[HSE12s] Ca4Ag2InGa in R-3m, Hg substituting for Ga, 1 in 4: density of states within about 0.4 eV of the Fermi energy = 0.539 states/eV per atom
[DFT (LDA)] Zn₆S₃Se₂Te in P3m1, neutral O at an interstitial site (Oᵢ), 36-atom cell, from the pure elements (remark: doubtful: it includes the strain energy of another functional's geometry): defect formation enthalpy ΔH_f = -0.64 eV
[rVV10] HfSeH₂ in R-3m, nanosheet, 3 layers: ionization potential (IP) = 5.62 eV
[BEEF-vdW] UGeTe in I4/mmm, neutral vacant U site (VU), 30-atom cell, from the pure elements (remark: doubtful: it includes the strain energy of another functional's geometry): defect formation enthalpy ΔH_f = 2.66 eV
[r2SCAN+rVV10] Co₃Si₇ in Im-3m, Ge at the Si position (GeSi) (4-fold site), 1 in 28: substitutional energy = 0.37 eV
[DFT-PBEsol] Au4In3Sb in Cm: formation enthalpy = -0.18 eV atom⁻¹
[DFT-HSE06] ordered Mg₀.₂₅Hg₀.₇₅S₀.₇₅Se₀.₂₅(11-20) surface in R3m, 10.4 Å film: ionization potential (IP) = 6.09 eV
[OFR2] WTaSe₄ in Pmma, neutral W-on-Se antisite defect (WSe) (next to 2 Ta and 1 W), 24-atom cell: density of states within about 0.4 eV of the Fermi energy = 0.322 states/eV per atom
[DFT-r2SCAN] Ni₄PdS₈(001) surface in F-43m, 9.4 Å film: density of states within about 0.2 eV of the Fermi energy = 0.493 states/eV per atom
[DFT-HSE06] W₈Ge₂GaSi₁₃ in Cm, middle pair: density of states within about 0.4 eV of the Fermi energy = 0.163 states/eV per atom
[DFT-PBEsol] TiWO₄(110) surface in I4₁md, 7.1 Å film: specific surface energy = 1.06 J/m2
[rev-vdW-DF2] BaPtAl2 in Cmcm, (001) surface, 11.0 Å film: density of states within about 0.2 eV of the Fermi energy = 0.654 states/eV per atom
[DFT-r2SCAN] Hf2TiTaN in P4/mmm: density of states within about 0.4 eV of the Fermi energy = 0.639 states/eV per atom
[r2SCAN+rVV10] SnMn₂S₄ in Cmmm, N at the S position (NS) (5-fold site), 1 in 16 (remark: doubtful: it includes the strain energy of another functional's geometry): substitutional energy = 2.75 eV
[DFT-HSE06] V2MnBr6 in C2/m, sheet, 1 layer (remark: not the ground state): max. atomic spin moment m_s = 4.665 μB
[r2SCAN+D3(BJ)-ATM] Ir₂Ca₂O₇ in I4₁/amd, N at the O position (NO) (next to 2 Ir), 1 in 28: substitutional energy = 2.28 eV
[SCAN] ordered AlAs₀.₆Sb₀.₄ in Imm2: conduction-band effective mass = 0.33 m_e
[DFT-PBEsol] MnFeAl in P4/nmm: magnetic moment per atom = 0.62 Bohr magnetons per atom
[DFT-r2SCAN] Ni₃Pt₄CoSi₈ in Pm, Fe at the Pt position (FePt) (site 1 of 4), 1 in 8: density of states within about 0.4 eV of the Fermi energy = 0.256 states/eV per atom
[DFT-PBEsol] In₂Cu₂PdPtZr₂ in P-4m2, neutral vacant In site (VIn), 32-atom cell, from the pure elements: defect formation enthalpy ΔH_f = 1.65 eV
[DFT-r2SCAN] Cd₂SrK₂O₄ in C2/m: formation enthalpy = -1.67 eV atom⁻¹
[DFT-HSE06] V₃Mg₂O₈(100) surface in C2/m, 9.8 Å film (remark: doubtful: the cell isn't fully relaxed): EA = 2.27 eV
[DFT-r2SCAN] Pt₂Y₇Se₂ in Imm2: calculated energy gap = 0.00 eV
[DFT-r2SCAN] L12 PdCu3 in Pm-3m, Ge substituting for Cu, 1 in 24: cell parameter a = 3.681 Å, mean dopant–neighbour distance over the 12 closest atoms = 2.622 Å, relative change in volume per atom = 0.671 %